Relaxed structures from a DFT study of the aqueous oxidation of the Ge-H bond of GeH(GeH3)(OH)-H (a cluster model of germanium) by H2O2; 3 further explicit waters

They can include metastable forms and fragments. Learned potentials proposed many of the starting structures.

An intermediate (2 Ge, 14 H and 6 O atoms, singlet), relaxed in B3LYP-D4 in a continuum of water:
22
pbc="F F F"
O 1.221 1.897 -0.057
Ge 0.7 0.016 -0.479
Ge 2.426 -0.39 -2.147
H -0.674 0.533 -0.941
O -0.718 -2.153 -1.945
O -0.098 -1.947 -0.645
O -1.796 0.414 2.438
O -0.62 2.454 1.659
O -2.123 -1.556 0.939
H 2.097 1.934 0.356
H 0.921 -0.462 0.974
H 3.826 -0.312 -1.499
H 2.375 0.672 -3.267
H 2.284 -1.782 -2.803
H 0.029 -2.456 -2.491
H -1.273 1.27 2.05
H -1.898 -0.395 1.756
H -1.307 0.088 3.214
H -1.247 3.056 1.228
H 0.131 2.286 0.981
H -2.905 -1.424 0.38
H -1.35 -1.742 0.3

An intermediate (2 Ge, 14 H and 6 O atoms, singlet), relaxed in B3LYP-D4 in a continuum of water:
22
pbc="F F F"
O -2.495 2.636 -1.868
Ge -1.122 1.63 -1.02
Ge -2.368 -0.274 -0.145
H -0.615 2.67 0.002
O 0.787 0.629 -0.018
O 1.151 -0.623 -0.678
O 0.451 -0.049 2.543
O 0.595 -2.329 1.091
O 3.681 -0.523 -0.958
H -3.206 2.844 -1.244
H -0.287 1.441 -2.295
H -2.324 -0.301 1.397
H -3.852 -0.191 -0.572
H -1.806 -1.617 -0.655
H 0.928 -1.391 0.005
H 2.176 -0.581 -0.793
H -0.468 0.155 2.774
H 0.561 0.295 1.608
H 0.466 -1.659 1.813
H -0.291 -2.686 0.912
H 4.102 -0.108 -0.187
H 3.936 0.032 -1.713
